Computed values

* InGaZnO4 in a low-density amorphous state at 4.75 g/cm³, Zn atom (bonded to 4 O; 3.30 Å from the defect) at an O vacancy holding one H (charge -1; as H on metal; the missing O was bonded to 1 Ga and 3 Zn; nearest metals Ga at 1.7 Å, Zn at 1.8 Å, Zn at 2.1 Å, Ga at 3.7 Å and In at 3.7 Å): r2SCAN meta-GGA (remark: such values missed their lab check; a learned potential made the glass; it may ionize in a larger cell; metals trap two of the electrons, and in HSE06 such forms are almost never as stable as charge +1) electric quadrupole interaction constant C_Q(⁶⁷Zn) 26.9 MHz, quadrupolar asymmetry 0.17
* amorphous In-Ga-Zn oxide (In:Ga:Zn = 2:2:1), O atom (bonded to 1 In, 2 Ga and 1 Zn; 3.35 Å from the defect) at interstitial H (charge +1; as a hydroxyl; nearest metals In at 2.6 Å, Ga at 2.6 Å, In at 2.7 Å, Ga at 2.7 Å and Ga at 3.0 Å): LAK on r2SCAN geometries (remark: such values missed their lab check; a learned potential made the glass) ¹⁷O quadrupole coupling constant (C_Q) 3.71 MHz
* HF on bare silicon(111), (2×2) with adatoms and rest atoms, coverage 0.65 per nm², reacted: split into F (on Si) and H (on Si), 1 F-H bond opened: RPBE-D3//r2SCAN+rVV10 (remark: the same calculation in r2SCAN+rVV10 missed its lab check; other products may be lower) E_ads for reactive adsorption from the gas phase (negative if exothermic) -2.26 eV
* an interstitial N2 molecule in amorphous In-Ga oxide (In:Ga = 1:1), Fermi level at the conduction band minimum, against N2 gas: DD-PBE0 (remark: a learned potential made the glass; not checked against measurements; without dispersion) formation energy SD over void-adjacent sites (net charge 0) 0.51 eV
* pair of neutral Cr and Co atoms in vacuum, pair energy minus the sum of the isolated-atom energies, lowest state found: scalar-relativistic PBE0 (remark: not checked against measurements) interatomic potential energy U(r) at r = 0.5 Å 1091.3 eV, interatomic potential energy U(r) at r = 0.6 Å 551.4 eV, interatomic potential energy U(r) at r = 0.7 Å 297.3 eV, interatomic potential energy U(r) at r = 0.8 Å 169.6 eV, interatomic potential energy U(r) at r = 0.9 Å 98.66 eV, interatomic potential energy U(r) at r = 1 Å 57.15 eV
* 3C-silicon carbide (space group F-43m), Ca substituting for C: HSE06 hybrid DFT (remark: a less sure level) E(4+/3+) - E_VBM 0.40 eV, E_CBM - E(4+/3+) 1.82 eV, E(3+/2+) - E_VBM 1.01 eV, E_CBM - E(3+/2+) 1.22 eV, E(2+/+) - E_VBM 1.53 eV, E_CBM - E(2+/+) 0.70 eV
* α-cristobalite SiO2(101) with 4.9 single silanols per nm², surface O atom (bonded to Si, and to W of the adsorbate; 0.1 Å above the adsorbate-free surface's top heavy atom) beside the adsorbed product of the step O-WF5* + H2O → O-WF4(OH)* + HF (earlier: WF6 binds at O-H and loses F as HF), coverage 0.61 per nm²: PBEsol ΔSCF on r2SCAN+rVV10 geometries (remark: its lab check passed, but had no case like this; the product may have lower forms) O 1s XPS binding energy referred to the vacuum level of the surface before adsorption and calibrated to a single measured peak 537.90 eV, O 1s CLS relative to the substrate component -0.04 eV
* breaking of the Si–O bond by aqueous H3PO4 in a Si(OSiH3)2(NH2)-OSiH3 cluster representing silicon oxynitride, associative attack at 1 molar etchant, with 3 more water molecules included explicitly: PBE0-D3(BJ)/SMD//B3LYP-D4 (remark: this method missed its lab check) ΔG(separated reactants → reactant complex) at 25 °C 4.9 kJ/mol, Gibbs free energy difference ΔG at 25 °C of transition state 1 (Si-O formation accompanied by H transfer) with respect to the sum of the isolated reactants 42.7 kJ/mol, Gibbs free energy of the first intermediate (adduct) relative to the separated reactants at 25 °C -20.6 kJ/mol, ΔG_TS2 relative to the free reactants (Si-O bond forming, T = 25 °C) 28.8 kJ/mol, G_rel of intermediate 2 (adduct, 25 °C, reference: reactants at infinite separation) 5.0 kJ/mol, Gibbs free energy of TS3 (3 H transfers) relative to the separated reactants at 25 °C 20.8 kJ/mol
* Al3Ta (tantalum trialuminide) (space group I4/mmm), Ta self-interstitial, Al3Ti-type structure: RPBE + transition-state theory with r2SCAN vibrations (remark: the same calculation in r2SCAN missed its lab check on diffusion in compounds; its lowest form is Ta on Al's site plus Al interstitial) base-10 logarithm of the c-axis defect diffusivity in cm²/s at 300 °C -19.9
* clean Ru(0001) surface, reaction HfCp(NMe2)3 → Hf(C5H5)(NMe2)2* + NMe2* (HfCp(NMe2)3 = (cyclopentadienyl)tris(dimethylamido)hafnium) at a full inhibitor layer of butylamine (bound by BuNH2 → C4H10N* + ½ H2; 2.5 per nm²), 1.57 nm² slab cell, gas phase at 10 Pa: transition-state theory on r2SCAN+rVV10 (remark: not checked against measurements; an unconfirmed saddle; the inhibitors move aside, over an unknown barrier; with estimated vibrations) log10 of the first-order pre-exponential factor for reaction of the adsorbed species in s⁻¹ at 250 °C 8.4, base-10 logarithm of the unimolecular rate constant from the adsorbed state in s⁻¹ at 250 °C -11.8
* hydroxylated α-Al2O3(0001) slab bearing 15.3 bridging OH per square nanometer of surface, band of the bend of OH bonded to two Al (the highest in wavenumber of 3 such; 6 modes per cell) at the reacting site before the step O-H* + HfCl4 → O-HfCl3* + HCl, 1.4 nm² supercell: DFT (PBEsol) (remark: such values missed their lab check in r2SCAN+rVV10) ω_harm (intensity-weighted mean) 900 1/cm
* 2H-tungsten diselenide, O–O defect pair (O(Se)–O(Se)), 2H polytype, at the measured lattice, charge 0, atom: W with 2 O at 2.07 Å and 4 Se at 2.53 to 2.54 Å, 2.1 Å from the defect: HSE06 ΔSCF on r2SCAN geometries (remark: such values missed their lab check, which had only other elements) W 4f core-electron binding energy shift (ΔCEBE) relative to the pristine lattice 0.58 eV
* gaseous Hf(NEtMe)3, name: tris(ethylmethylamido)hafnium: ωB97X-D3(BJ) length of the shortest bond between central Hf and ligand N 2.033 angstrom, maximum centre-to-ligand Hf–N distance 2.051 angstrom, smallest N–Hf–N bond angle 109 deg, largest nitrogen–hafnium–nitrogen bond angle 116 deg
* a-TiSi2O6, reaction Ti-O + H2O → Ti-OH + H-O of one molecule with one Ti-O bond, one bond selected for low TS and product energies, r = 2.18 Å, CN(attacked Ti) = 6 O, CN(leaving O) = 3 Ti, angles to the bond at the leaving atom 92° and 98°: r2SCAN+rVV10 (remark: not checked against measurements; a learned potential made the glass; other bonds change too; the search is unsure in glasses with a metal) reactant complex energy with respect to the isolated molecule and the empty glass -1.10 eV
* pair of neutral C and Sc atoms in vacuum, lowest state found, impact parameter b = 0, vs. Ecm: scalar-relativistic Hartree-Fock (remark: not checked against measurements) minimum internuclear distance at a collision energy of 3 eV 1.415 angstrom, minimum internuclear distance at a collision energy of 10 eV 1.163 angstrom, minimum internuclear distance at a collision energy of 30 eV 0.942 angstrom, minimum internuclear distance at a collision energy of 100 eV 0.723 angstrom, minimum internuclear distance at a collision energy of 300 eV 0.526 angstrom, minimum internuclear distance at a collision energy of 1000 eV 0.3245 angstrom
* F(ads) layer on Si/Ti-terminated TiSi2(131) (C54 structure with a < b < c), 1.11 nm² surface supercell: optB88-vdW//rev-vdW-DF2 (remark: not checked against measurements; the surface itself rearranges; at best metastable in rev-vdW-DF2; may be far too high, as forms that rebuild the surface were set aside) mean energy of formation per adsorbate from F2(g) at 18.1 per nm² -3.65 eV
* Si (Fd-3m) with Tl on 1.56% of the Si sites (7.7×10²⁰ cm⁻³), periodic array of neutral dopants, at the undoped r2SCAN lattice: r2SCAN meta-GGA (remark: not checked against measurements) SOC correction to EV − EF in a rigid-band model of the pristine host at equal hole density 0.015 eV
* tetragonal (P42/nmc) Hf0.5Zr0.5O2 with Mn on 6.25% of the cation sites and compensating vacancies on 3.12% of the O sites, stress-free, one quasi-random Hf15Zr15Mn2O62 cell: HSE06 on r2SCAN+rVV10 geometries (remark: not checked against measurements) top of the occupied states relative to that of the polar Pca2_1 phase, anion-aligned 0.13 eV, CBM position referenced to the CBM of the polar Pca21 phase, using anion alignment 0.61 eV
* ZnO(10-10) (wurtzite, hydroxylated, terminal OH 3.0/nm², bridging OH 3.0/nm², H2O 3.0/nm²), band of the torsion of OH bonded to Zn (4 modes per cell), 1.3 nm² supercell: r2SCAN+rVV10 proportion of the band due to the named motion 75 %
* bare Cu(111), reaction [C5H4N]* + Hf(MeCp)2Me(OMe) → Me* + [C5H4N]Hf(MeCp)2(OMe)* (Hf(MeCp)2Me(OMe) = methoxo(methyl)bis(methylcyclopentadienyl)hafnium) at a full inhibitor layer of pyridine (bound by pyridine → C5H4N* + ½ H2; 4.7 per nm²), less one molecule per cell,, 1.48 nm² cell, gas at 10 Pa: transition-state theory on optB88-vdW//r2SCAN+rVV10 (remark: not checked against measurements; from a constrained structure, not a true saddle; the final products' energy is unknown; with estimated vibrations) base-10 logarithm of the per-site net rate in s⁻¹ at 150 °C, assuming no competing reactions -19.3, base-10 logarithm of the per-site net rate in s⁻¹ at 250 °C, assuming no competing reactions -16.0, base-10 logarithm of the per-site net rate in s⁻¹ at 350 °C, assuming no competing reactions -13.8
* Si–Si bond rupture in aqueous medium with F⁻ as the etching species (silicon represented by the cluster Si(SiH3)2(OH)–SiH3), no further explicit waters, etchant at 1 mol/L, associative path: ωB97M-V/C-PCM//B3LYP-D4 (remark: this method missed its lab check; the change with temperature is unreliable; with so few waters the separated reactants lie too high, so the etchant seems too reactive) lg(k/s⁻¹) per bond from Eyring theory at 80 °C and c(etchant) = 1 mol/L 8.9
* clean GaAs(111)B-2×2, reaction In(CH3)3(g) → In(CH3)2* + CH3* (dissociative adsorption) at two atoms of one trimer (bare As and bare As), 1.66 nm² cell: RPBE//r2SCAN+rVV10 (remark: not checked against measurements) ΔE_ads before reaction (negative if bound) 0.27 eV, ΔE_rxn from the separated reactants to the product, at the most favourable site found -0.02 eV
* O vacancy near the interface in HfO2/SiO2/Si(001), first SiO2/a-HfO2 interface (no. 2), 4.5 Å inside the HfO2, site coordination 3 Hf: HISS (remark: one site in one model; one charge is only metastable; the glass itself may hold the carrier; not converged with the cell's size; a lower structure may be missing; the same calculation in HSE06 missed its lab check) thermodynamic charge-state transition energy (+2/0) from the top of the silicon valence band 1.58 eV
* intralayer Fe interstitial in free-standing monolayer 2H-MoS2: r2SCAN+rVV10 (remark: the same atoms are lower as another defect; not checked against measurements) binding energy of the free neutral atom to the sheet (positive if bound) -0.30 eV